{"compound": "CsRbCd2SbAs", "space_group": "Imm2, #44", "method": "DFT-r2SCAN", "volume per atom [A^3/atom]": 34}
{"compound": "Ta2W2S7Se", "space_group": "Cm, #8", "method": "r2SCAN+D3(BJ)", "volume per atom [A^3/atom]": 19}
{"compound": "platinum nickel silicide PtNiSi2", "space_group": "P21/m, #11", "method": "OFR2", "volume per atom [A^3/atom]": 13}
{"compound": "Ge2Se3", "space_group": "C2/m", "method": "rev-vdW-DF2", "volume per atom [A^3/atom]": 22}
{"compound": "Hf-Nb-Rh compound Hf5NbRh4", "space_group": "P4/mmm, #123", "method": "DFT-r2SCAN", "volume per atom [A^3/atom]": 18}
{"compound": "Hf5SnSb2", "space_group": "I4/mcm", "method": "DFT-PBEsol", "volume per atom [A^3/atom]": 21}
{"compound": "Y-Pd compound Y3Pd", "space_group": "Pnma, #62", "method": "DFT-PBEsol", "volume per atom [A^3/atom]": 27}
{"compound": "Y3Al3In2N8", "space_group": "P2/m", "method": "DFT-r2SCAN", "volume per atom [A^3/atom]": 12}
{"compound": "K3RbLi4Te4", "space_group": "I4mm", "method": "DFT-HSE06", "volume per atom [A^3/atom]": 31}
{"compound": "Be2HgZnTe2Se2", "space_group": "Cm, #8", "method": "MACE-MPA-0+D3(BJ) (machine-learned potential)", "volume per atom [A^3/atom]": 24}
{"compound": "AgSnGeSe4", "space_group": "C2", "method": "DFT-r2SCAN", "volume per atom [A^3/atom]": 30}
{"compound": "ZrMnGe", "space_group": "I4/mmm", "method": "PET-OMat-S (machine-learned potential)", "volume per atom [A^3/atom]": 16}
{"compound": "beryllium magnesium sulfide BeMg3S4", "space_group": "I-42m, #121", "method": "DFT-r2SCAN", "volume per atom [A^3/atom]": 20}
{"compound": "Co-Pt-Ni compound CoPt2Ni", "space_group": "Pmm2, #25", "method": "DFT-r2SCAN", "volume per atom [A^3/atom]": 13}
{"compound": "Zr6RuIn2", "space_group": "P-62m", "method": "r2SCAN+SOC", "volume per atom [A^3/atom]": 22}
{"compound": "zirconium titanium vanadium nitride ZrTiV4N2", "space_group": "Imma, #74", "method": "PET-OMat-S (machine-learned potential)", "volume per atom [A^3/atom]": 13}